Calculated properties

Compound	Symmetry	System	Functional	Result
LaPd6As4	P-6m2	temperature: 1200	PET-MAD, by classical dynamics	average coefficient of linear thermal expansion between 300 K and 1200 K from MD simulations using a universal machine-learning potential 22.0 10⁻⁶/K
V9C2N4	P-3c1	-	r2SCAN	V/N 10 Å³ per atom
A15 Mo3Si	Pm-3n	(321) surface	r²SCAN+rVV10	γ_surf 3.3 J/m²
Bi4WSi5O18	Pm	-	r2SCAN	V/N 14 Å³ per atom
Hg8Cd3VTe12	P1	(101) surface	r²SCAN+rVV10	γ_surf 0.3 J/m²
Ag2TiTe3	C2/m	-	HSE06 with spin-orbit coupling	difference between the direct and fundamental band gaps (HSE06+SOC) 0.22 eV; spin–orbit lowering of the HSE06 gap Eg 0.04 eV
Y3Sc5O12	Ia-3d	-	r2SCAN	formation energy -3.8 eV per atom
Tb2In3Pb3	Pmmm	-	r²SCAN+rVV10	V/N 26 Å³ per atom
SbAs3Se6	P21/m	-	an optimally tuned hybrid (PBE-based, with a spin-orbit correction)	theoretical smallest vertical gap minus fundamental gap at the optimally tuned hybrid level 0.12 eV
GaPSe2S2	P21/c	(100) surface, slab: large	the study of adsorption in HSE06+D4 (starting from r²SCAN+rVV10's structures)	adsorption energy E_ads of CO calculated using HSE06 with the D4 dispersion correction -0.14 eV
Ag2HgSe2	P21/c	-	the study of doping limits (r²SCAN, against HSE06's band edges)	depth of the n-type pinning level below the bottom of the conduction band -0.23 eV
PdZrF6	R-3	-	r²SCAN+rVV10	V/N 14 Å³ per atom